Simulation summary

When MgHfAs$_2$(11$\bar{2}$0) surface (R3m) (thickness t = 3.8 Å) is calculated with GGA-PBEsol, the ionisation energy is 4.93 eV.
When YInSe$_3$(010) surface (P2$_1$/m) (thickness t = 8.3 Å) is calculated with r²SCAN, the ionisation energy is 6.02 eV.
We ran GGA-PBEsol on a (001) film of CaTiF6 (about 8 Å thick, with H for the outermost F) and found that its ionisation energy is 6.80 eV.
When a 2D sheet of CdCl2-type cobalt dichloride (3 ML) is calculated with rev-vdW-DF2, the ionisation energy is 6.39 eV.
We ran r²SCAN on InGa$_2$AlO$_6$(110) surface (C2/c) (thickness t = 13.0 Å) and found that its ionisation energy is 6.96 eV.
When In$_5$N$_2$AsSb$_2$(010) surface (Cm) (thickness t = 8.0 Å) is calculated with N12, the ionisation energy is 4.52 eV.
We ran r2SCAN+rVV10 on the (10$\bar{1}$0) surface of PbSe (lead monoselenide) (P6$_3$/mmc) (thickness t = 10.9 Å) and found that its ionisation energy is 4.70 eV.
When Rb$_2$MnHgCl$_6$(100) surface (Fm$\bar{3}$m) (thickness t = 7.2 Å) is calculated with r2SCAN+rVV10 (remark: not the ground state; doubtful: the run may have ended in a false, metastable or unconverged electronic or spin state), the ionisation energy is 6.34 eV.
When FrKCl$_2$(11$\bar{2}$0) surface (R$\bar{3}$m) (thickness t = 7.0 Å) is calculated with r2SCAN+D3(BJ), the ionisation energy is 5.62 eV.
When a 2D sheet of SrThBr$_6$ is calculated with N12, the ionisation energy is 6.39 eV.
We ran SOGGA on HgPb$_2$Br$_4$(001) surface (C2/m) (thickness t = 7.2 Å) and found that its ionisation energy is 6.22 eV.
We ran vdW-DF3-opt2 on a (100) film of SrTeO4 (about 8 Å thick, with Se for the outermost O) and found that its ionisation energy is 6.02 eV.